Relaxed structures from a DFT study of Cd on B's site at the As core of the 30° Shockley partial in BAs (F-43m)

They can include metastable forms and reference structures, such as a clean host or a free molecule. Learned potentials proposed many of the starting structures, and made any amorphous part.

The defect in the dipole's cell (As288B287Cd, charge -1), relaxed in r2SCAN:
576
Lattice="18.0959 -16.6167 0.8433 17.1672 16.6167 -0.6945 0 0 13.5337" pbc="T T T"
As 10.587 7.998 -0.264
B 24.259 8.638 -0.212
B 12.549 8.67 -0.165
B 14.587 3.101 -0.052
As 14.528 5.175 -0.11
As 20.4 5.179 -0.091
B 16.484 5.864 -0.089
B 22.338 5.877 -0.137
As 16.465 7.936 -0.103
As 22.319 7.938 -0.147
B 18.419 8.623 -0.099
As 12.559 10.741 -0.146
As 18.423 10.692 -0.076
B 14.53 11.411 -0.084
B 20.373 11.376 -0.096
As 18.516 2.414 -0.016
B 20.448 3.111 -0.044
As 20.395 13.444 -0.04
As 14.575 13.481 -0.017
B 16.546 14.171 0.007
As 16.669 -0.353 0.093
B 12.806 0.326 0.085
B 18.597 0.342 0.07
B 22.655 -2.401 0.224
As 10.91 -0.397 0.159
B 10.947 -2.478 0.256
As 24.706 -5.84 0.378
B 9.053 -5.299 0.401
As 9.053 -3.277 0.395
As 26.687 -3.011 0.422
As 7.091 -5.936 0.498
B 26.682 -5.122 0.471
B 5.166 -2.497 0.617
B 28.708 -2.37 0.774
As 5.204 -0.409 0.752
B 3.328 0.346 0.831
As 34.769 -0.353 0.97
B 32.853 0.354 1.017
As 3.487 2.436 1.03
B 5.466 3.093 1.065
As 5.592 5.189 1.137
As 28.852 -0.292 1.155
B 29.111 3.187 1.294
As 29.137 5.234 1.322
B 7.569 5.936 1.326
B 25.252 5.914 1.443
B 9.567 8.677 1.393
As 27.179 2.525 1.486
As 11.567 5.168 1.5
As 23.322 5.196 1.541
As 13.521 7.95 1.542
As 25.24 7.961 1.45
As 21.438 2.423 1.648
B 11.702 3.077 1.639
B 23.361 3.13 1.583
As 17.473 5.175 1.613
B 13.531 5.866 1.562
B 19.419 5.865 1.601
As 19.397 7.932 1.588
B 15.485 8.632 1.586
B 21.344 8.62 1.558
As 15.495 10.708 1.609
As 21.342 10.682 1.576
B 17.457 11.393 1.626
As 8.107 -0.556 1.746
B 21.534 0.353 1.731
As 15.588 2.411 1.67
B 17.528 3.104 1.664
As 17.495 13.466 1.688
B 19.451 14.158 1.679
B 17.737 -13.474 1.843
As 13.756 -0.366 1.812
As 19.604 -0.348 1.764
As 25.397 -0.291 1.753
B 15.685 0.339 1.777
As 9.848 2.239 1.752
As 15.783 -14.172 1.852
As 17.793 -11.402 1.903
B 19.756 -10.713 1.919
As 19.778 -8.637 1.946
B 15.866 -7.946 1.944
As 15.853 -5.879 1.934
B 17.799 -5.185 1.923
As 17.756 -3.114 1.875
B 13.844 -2.437 1.891
B 19.699 -2.419 1.871
B 9.968 0.227 1.893
B 13.913 -10.699 1.956
As 13.92 -8.639 1.976
B 21.742 -7.946 1.988
As 21.737 -5.867 1.973
B 11.95 -5.216 1.992
B 23.698 -5.162 2.037
As 11.919 -3.151 1.956
As 23.666 -3.085 1.966
B 25.619 -2.352 2.022
B 10.024 -7.979 2.077
As 10.017 -5.93 2.085
B 8.072 -2.566 2.08
As 25.674 -8.61 2.166
As 27.679 -5.843 2.211
B 6.121 -5.259 2.216
B 27.166 0.573 2.173
As 6.134 -3.21 2.254
B 29.667 -5.184 2.378
B 6.347 0.311 2.402
As 29.706 -3.107 2.452
B 31.709 -2.436 2.526
As 2.372 -0.364 2.503
B 0.455 0.35 2.552
As 31.9 -0.352 2.695
As 6.562 2.381 2.74
B 30.024 0.352 2.775
As 30.075 2.455 2.926
As 8.591 5.134 3.046
B 28.167 5.923 3.035
B 26.206 3.289 3.137
As 26.207 5.292 3.131
As 10.555 7.956 3.118
B 8.627 3.004 3.167
B 10.561 5.856 3.155
B 22.345 5.874 3.246
As 22.322 7.936 3.236
B 12.53 8.641 3.219
B 24.268 8.625 3.173
As 12.543 10.726 3.241
As 12.69 2.401 3.35
As 24.326 2.461 3.278
B 20.456 3.109 3.338
As 14.534 5.176 3.277
As 20.405 5.178 3.291
B 16.488 5.867 3.296
As 16.468 7.939 3.281
B 18.423 8.627 3.285
As 18.429 10.698 3.306
B 14.52 11.401 3.304
B 20.384 11.385 3.286
As 20.417 13.457 3.338
B 18.62 0.343 3.449
B 24.361 0.372 3.392
As 18.523 2.414 3.367
B 14.62 3.101 3.36
As 14.562 13.476 3.374
B 16.535 14.167 3.397
As 18.674 -14.175 3.533
As 16.688 -0.353 3.473
As 22.477 -0.332 3.461
B 12.764 0.321 3.502
B 14.841 -13.465 3.572
B 20.633 -13.478 3.56
As 14.878 -11.397 3.627
As 20.725 -11.404 3.613
B 16.827 -10.707 3.606
As 16.842 -8.637 3.631
B 18.796 -7.946 3.634
As 18.785 -5.875 3.623
B 14.873 -5.193 3.627
B 20.739 -5.182 3.645
As 14.833 -3.125 3.584
As 20.696 -3.111 3.589
B 16.767 -2.424 3.556
B 22.641 -2.401 3.612
As 10.845 -0.452 3.605
B 22.71 -10.725 3.665
As 11.005 -8.65 3.744
As 22.731 -8.635 3.697
B 12.946 -7.954 3.679
As 12.935 -5.895 3.672
B 10.947 -2.496 3.673
B 24.695 -7.91 3.811
As 24.705 -5.83 3.772
B 9.029 -5.241 3.792
As 9.019 -3.175 3.793
As 26.701 -3.024 3.8
As 7.091 -5.937 3.884
B 26.687 -5.127 3.854
B 5.206 -2.48 3.988
B 27.227 0.569 3.997
B 28.734 -2.386 4.137
As 5.343 -0.391 4.095
B 3.411 0.34 4.177
As 34.741 -0.356 4.38
As 28.983 -0.315 4.416
B 32.82 0.352 4.432
As 3.551 2.428 4.372
B 5.56 3.101 4.434
As 5.602 5.185 4.522
B 29.128 3.195 4.643
As 27.21 2.516 4.716
As 29.143 5.239 4.695
B 7.59 5.851 4.691
B 9.566 8.666 4.775
As 9.626 2.354 4.938
As 11.564 5.164 4.886
As 23.32 5.197 4.934
B 13.532 5.862 4.947
B 25.251 5.915 4.856
As 13.518 7.942 4.925
As 25.241 7.96 4.854
B 21.343 8.619 4.941
As 25.524 -0.275 5.013
As 21.436 2.424 5.039
B 11.612 3.079 4.967
B 23.357 3.132 4.974
As 17.478 5.175 4.996
B 19.422 5.866 4.983
As 19.398 7.932 4.971
B 15.484 8.628 4.968
As 15.496 10.703 4.991
As 21.34 10.679 4.961
B 17.46 11.391 5.007
B 21.516 0.353 5.139
As 15.61 2.412 5.06
B 17.543 3.105 5.053
As 17.501 13.464 5.066
B 19.461 14.16 5.054
As 15.77 -14.173 5.247
B 17.724 -13.473 5.236
As 13.782 -0.368 5.183
As 19.594 -0.348 5.167
B 15.704 0.338 5.151
As 17.79 -11.401 5.29
B 13.915 -10.697 5.335
B 19.754 -10.708 5.305
As 19.776 -8.633 5.332
B 15.866 -7.945 5.327
As 15.853 -5.879 5.319
B 17.798 -5.185 5.306
As 11.932 -3.17 5.343
As 17.755 -3.115 5.26
As 23.677 -3.069 5.348
B 13.852 -2.441 5.273
B 19.697 -2.419 5.258
B 9.809 0.289 5.265
As 13.922 -8.638 5.358
B 21.743 -7.945 5.373
As 21.74 -5.863 5.356
B 11.957 -5.228 5.377
B 23.702 -5.148 5.422
B 25.644 -2.338 5.386
As 25.694 -8.656 5.519
B 10.025 -7.983 5.451
As 10.021 -5.937 5.451
As 27.673 -5.849 5.595
B 6.115 -5.262 5.602
As 6.117 -3.212 5.65
B 8.046 -2.566 5.55
B 29.657 -5.185 5.766
As 29.691 -3.1 5.846
B 6.233 0.333 5.848
B 31.687 -2.433 5.918
As 8.037 -0.562 5.917
As 2.41 -0.362 5.858
B 0.491 0.349 5.911
As 31.798 -0.342 6.109
B 29.851 0.385 6.197
As 6.528 2.397 6.151
As 30.021 2.467 6.316
As 8.574 5.14 6.444
B 28.173 5.91 6.417
B 8.575 3.03 6.504
B 26.268 3.118 6.511
As 26.242 5.2 6.509
B 10.555 5.852 6.539
As 10.553 7.951 6.501
B 22.34 5.877 6.63
As 22.32 7.937 6.62
B 12.529 8.636 6.6
B 24.26 8.636 6.555
As 12.545 10.72 6.62
B 24.512 0.385 6.74
As 12.642 2.402 6.699
As 24.349 2.444 6.655
B 14.594 3.104 6.719
B 20.457 3.112 6.723
As 14.533 5.177 6.658
As 20.403 5.179 6.676
B 16.488 5.866 6.679
As 16.466 7.937 6.664
B 18.421 8.624 6.668
As 18.425 10.695 6.69
B 14.521 11.398 6.682
B 20.377 11.381 6.67
As 14.568 13.473 6.749
As 20.4 13.451 6.724
As 22.558 -0.329 6.822
B 18.603 0.342 6.838
As 18.529 2.414 6.752
B 16.541 14.166 6.772
As 18.702 -14.176 6.898
B 20.679 -13.481 6.917
B 16.766 -2.427 6.941
As 10.912 -0.395 6.933
As 16.676 -0.356 6.862
B 12.808 0.328 6.855
B 14.809 -13.47 6.958
As 14.866 -11.4 7.011
As 20.735 -11.405 6.99
B 16.82 -10.707 6.99
As 16.839 -8.636 7.014
B 18.793 -7.943 7.017
As 18.786 -5.871 7.006
B 14.87 -5.196 7.012
B 20.741 -5.178 7.026
As 14.832 -3.127 6.97
As 20.702 -3.104 6.97
B 10.948 -2.483 7.03
B 22.653 -2.395 6.992
B 22.714 -10.729 7.051
As 10.999 -8.653 7.128
As 22.733 -8.641 7.078
B 12.945 -7.963 7.064
As 12.934 -5.906 7.057
As 24.708 -5.846 7.144
B 24.707 -7.948 7.177
B 9.054 -5.305 7.17
B 26.682 -5.125 7.238
As 9.056 -3.285 7.168
As 26.686 -3.013 7.189
As 7.092 -5.94 7.264
B 5.175 -2.477 7.373
B 28.706 -2.372 7.541
As 5.222 -0.374 7.504
B 3.336 0.349 7.589
As 34.764 -0.357 7.732
B 32.849 0.353 7.78
As 3.532 2.435 7.764
B 5.547 3.107 7.839
As 28.85 -0.293 7.922
As 5.594 5.189 7.918
B 29.109 3.186 8.061
As 29.137 5.234 8.089
B 7.582 5.858 8.088
B 25.252 5.913 8.211
As 25.24 7.96 8.218
B 9.566 8.665 8.157
As 9.645 2.367 8.251
As 27.178 2.524 8.254
B 11.618 3.089 8.341
As 11.567 5.17 8.267
As 23.323 5.196 8.309
B 13.533 5.865 8.329
As 13.518 7.944 8.309
B 21.344 8.62 8.324
As 21.342 10.681 8.342
As 15.603 2.411 8.427
As 21.441 2.424 8.416
B 17.539 3.104 8.425
B 23.363 3.13 8.352
As 17.476 5.175 8.379
B 19.421 5.866 8.368
As 19.398 7.932 8.355
B 15.483 8.629 8.351
As 15.493 10.705 8.375
B 17.455 11.391 8.392
B 19.449 14.157 8.441
As 8.093 -0.566 8.52
As 19.606 -0.348 8.532
As 25.397 -0.29 8.52
B 15.689 0.339 8.541
B 21.535 0.354 8.499
As 17.493 13.465 8.452
As 15.776 -14.172 8.612
B 17.726 -13.473 8.597
As 17.757 -3.115 8.643
B 19.7 -2.419 8.639
As 13.758 -0.366 8.578
B 9.909 0.305 8.585
As 17.791 -11.401 8.666
B 13.912 -10.7 8.724
B 19.754 -10.708 8.681
As 13.921 -8.641 8.744
As 19.775 -8.634 8.71
B 15.866 -7.946 8.712
As 15.854 -5.88 8.702
As 21.736 -5.866 8.737
B 17.799 -5.185 8.69
As 11.926 -3.165 8.715
As 23.664 -3.082 8.729
B 13.847 -2.439 8.656
B 10.024 -7.982 8.845
B 21.74 -7.945 8.752
B 11.954 -5.226 8.754
B 23.696 -5.157 8.796
B 8.071 -2.573 8.85
B 25.619 -2.351 8.788
As 25.691 -8.653 8.904
As 10.018 -5.934 8.853
B 27.166 0.573 8.941
As 27.676 -5.851 8.974
B 6.119 -5.26 8.978
As 6.129 -3.211 9.013
B 29.664 -5.191 9.143
As 29.704 -3.111 9.217
B 6.334 0.307 9.178
B 31.707 -2.439 9.292
As 2.366 -0.365 9.259
B 0.451 0.349 9.308
As 31.9 -0.354 9.46
B 30.024 0.352 9.541
As 6.54 2.379 9.528
As 30.075 2.454 9.692
B 8.592 3.02 9.833
As 8.577 5.143 9.829
B 28.167 5.923 9.802
B 26.207 3.289 9.906
As 26.207 5.292 9.899
B 10.556 5.857 9.921
As 10.553 7.956 9.885
B 24.267 8.626 9.939
As 24.327 2.461 10.047
As 14.532 5.175 10.04
B 22.345 5.875 10.013
As 16.467 7.937 10.047
As 22.322 7.936 10.003
B 12.529 8.641 9.986
As 12.543 10.726 10.007
As 12.672 2.405 10.067
As 18.523 2.414 10.133
B 14.612 3.099 10.085
B 20.456 3.11 10.106
As 20.405 5.178 10.059
B 16.486 5.866 10.061
B 18.421 8.624 10.05
As 18.426 10.694 10.072
B 14.52 11.401 10.07
B 20.377 11.379 10.052
As 20.406 13.446 10.102
As 14.563 13.477 10.14
As 16.688 -0.353 10.239
As 22.478 -0.332 10.228
B 18.62 0.343 10.216
B 24.362 0.372 10.159
B 16.536 14.168 10.163
As 18.668 -14.175 10.27
B 14.841 -13.465 10.337
B 20.622 -13.474 10.282
B 16.768 -2.424 10.322
As 10.826 -0.434 10.319
B 12.751 0.328 10.253
As 14.877 -11.397 10.393
As 20.721 -11.401 10.371
B 16.826 -10.707 10.372
B 22.703 -10.718 10.438
As 16.842 -8.637 10.398
B 12.946 -7.954 10.447
B 18.795 -7.946 10.4
As 12.935 -5.895 10.439
As 18.785 -5.874 10.39
B 14.873 -5.193 10.394
B 20.739 -5.182 10.411
As 14.833 -3.125 10.35
As 20.696 -3.111 10.356
B 10.945 -2.49 10.4
B 22.641 -2.401 10.378
As 11.005 -8.651 10.512
As 22.728 -8.631 10.458
B 24.695 -7.913 10.545
As 24.705 -5.831 10.516
As 7.09 -5.935 10.649
B 9.028 -5.239 10.559
B 26.687 -5.126 10.615
As 9.02 -3.172 10.559
As 26.701 -3.024 10.564
B 5.19 -2.502 10.743
As 5.304 -0.431 10.845
B 27.228 0.568 10.765
B 28.735 -2.386 10.902
B 3.389 0.338 10.931
As 34.742 -0.355 11.144
As 3.485 2.435 11.093
As 28.985 -0.315 11.182
B 32.822 0.352 11.196
B 5.443 3.104 11.153
As 5.589 5.193 11.291
B 29.131 3.195 11.411
B 7.57 5.934 11.439
As 9.761 2.284 11.461
As 27.212 2.516 11.484
As 29.144 5.239 11.462
B 9.567 8.681 11.538
B 25.25 5.917 11.623
As 25.24 7.963 11.621
B 11.648 3.081 11.691
B 23.356 3.132 11.742
As 11.559 5.171 11.652
As 23.32 5.197 11.701
B 13.528 5.865 11.71
B 19.419 5.865 11.75
As 13.52 7.947 11.693
As 19.396 7.931 11.738
B 15.486 8.63 11.733
B 21.342 8.619 11.707
As 21.338 10.68 11.727
As 25.525 -0.276 11.78
As 15.591 2.411 11.813
As 21.433 2.424 11.808
B 17.53 3.104 11.812
As 17.474 5.175 11.762
As 15.498 10.705 11.758
B 17.46 11.391 11.774
As 17.501 13.465 11.833
B 19.46 14.158 11.821
As 13.772 -0.364 11.941
As 19.592 -0.348 11.934
B 15.695 0.339 11.912
B 21.515 0.352 11.907
As 15.775 -14.173 12.009
B 17.732 -13.473 11.993
As 17.754 -3.115 12.028
B 13.848 -2.437 12.034
B 19.696 -2.419 12.025
B 9.823 0.277 11.981
As 17.79 -11.401 12.054
B 13.916 -10.696 12.103
B 19.752 -10.71 12.069
As 13.922 -8.637 12.126
As 19.777 -8.634 12.096
B 15.867 -7.945 12.095
B 21.742 -7.942 12.138
As 15.853 -5.878 12.086
As 21.74 -5.862 12.121
B 11.953 -5.218 12.137
B 17.798 -5.185 12.074
As 11.925 -3.155 12.094
As 23.679 -3.073 12.11
B 10.024 -7.981 12.218
As 10.019 -5.933 12.217
B 23.704 -5.155 12.18
B 25.645 -2.339 12.152
As 25.676 -8.61 12.257
B 8.044 -2.547 12.316
As 27.675 -5.84 12.359
B 6.114 -5.259 12.368
As 6.114 -3.21 12.414
B 29.661 -5.178 12.533
As 29.693 -3.096 12.612
As 2.405 -0.362 12.626
B 6.139 0.26 12.596
B 31.69 -2.429 12.685
As 8.019 -0.53 12.673
B 0.489 0.35 12.679
As 6.205 2.29 12.833
As 31.803 -0.339 12.876
B 29.853 0.386 12.964
As 30.027 2.467 13.083
As 8.575 5.414 13.185
B 28.173 5.911 13.184
B 26.268 3.119 13.277
As 26.242 5.201 13.275
B 10.576 5.929 13.298
As 24.349 2.443 13.421
Cd 8.476 2.977 13.41
B 24.512 0.384 13.507
As 12.64 2.398 13.466
As 22.559 -0.333 13.588
As 18.696 -14.175 13.665
B 14.818 -13.47 13.726
B 20.665 -13.482 13.684
As 14.826 -3.124 13.735
As 20.703 -3.106 13.737
B 16.761 -2.425 13.707
As 14.869 -11.4 13.778
As 20.729 -11.406 13.756
B 16.823 -10.709 13.757
B 22.704 -10.722 13.816
As 16.841 -8.638 13.782
As 22.731 -8.636 13.844
B 12.943 -7.956 13.831
B 18.796 -7.946 13.785
As 12.929 -5.895 13.823
As 18.787 -5.873 13.773
B 14.868 -5.192 13.778
B 20.743 -5.179 13.794
As 10.999 -8.651 13.895
B 24.701 -7.934 13.943
